formula; case; method; remark; result
pristine (0001) facet of Co; ordered monolayer of the carboxylic acid C8H8O2 (R-COOH → RCOO* + ½ H2, R = benzyl), 3.81 molecules per nm², 2 per cell; optB88-vdW on rev-vdW-DF2 geometries; "this kind of calculation missed its lab check; such changes were mostly too negative; noisy by about 0.05 eV"; work function change upon coating -1.15 eV
clean RuAl(110) surface; ordered monolayer of the alkyne C8H6 (R-C≡CH → RCC* + ½ H2, R = phenyl), 3.19 molecules per nm², 2 per cell; optB88-vdW on rev-vdW-DF2 geometries; "this kind of calculation missed its lab check; r2SCAN+rVV10's magnetism here may be an artefact; such changes were mostly too negative; noisy by about 0.05 eV"; work function change upon coating -1.02 eV
bare tetragonal W2N(001), of the β-Mo2N type; ordered monolayer of the thiol C8H18S (R-SH → RS* + ½ H2, R = octyl), 5.46 molecules per nm², 1 per cell; BEEF-vdW on rev-vdW-DF2 geometries; "this kind of calculation missed its lab check; such changes were mostly too negative"; work function change upon coating -0.76 eV
bare MgO(100); ordered monolayer of the thiol C4H10S (R-SH → RS* + H*, R = butyl, H* on a surface anion), 4.55 molecules per nm², 2 per cell; BEEF-vdW on rev-vdW-DF2 geometries; "this kind of calculation missed its lab check; such changes were mostly too negative; protons moved, so the layer isn't quite the equation's product"; coating-induced vacuum level shift without band bending 0.71 eV
bare GaN(10-10); ordered monolayer of the phosphonic acid C2H7O3P (R-PO(OH)2 → RPO3H* + H*, R = ethyl, H* on a surface anion), 3.04 molecules per nm², 1 per cell; rev-vdW-DF2; "this kind of calculation missed its lab check; such changes were mostly too negative; protons moved, so the layer isn't quite the equation's product"; coating-induced vacuum level shift without band bending 0.32 eV
clean TiN(100) surface; ordered monolayer of the phosphonic acid C11H26NO3P (R-PO(OH)2 → RPO3H* + ½ H2, R = 11-aminoundecyl), 3.74 molecules per nm², 1 per cell; r²SCAN+rVV10 on rev-vdW-DF2 geometries; "this kind of calculation missed its lab check; such changes were mostly too negative"; work function change upon coating -0.06 eV
bare θ-TaN(0001), ending in Ta; ordered monolayer of the thiol C8H18S (R-SH → RS* + ½ H2, R = octyl), 3.84 molecules per nm², 2 per cell; BEEF-vdW on rev-vdW-DF2 geometries; "this kind of calculation missed its lab check; such changes were mostly too negative"; work function change upon coating -1.85 eV
clean RuO₂(110) surface; ordered monolayer of the amine C8H19N (R-NH2 → RNH2*, R = octyl), 5.1 molecules per nm², 2 per cell; r²SCAN+rVV10 on rev-vdW-DF2 geometries; "this kind of calculation missed its lab check; r2SCAN+rVV10's magnetism here may be an artefact; such changes were mostly too negative; without spin, though the layer may be magnetic"; work function change upon coating -2.76 eV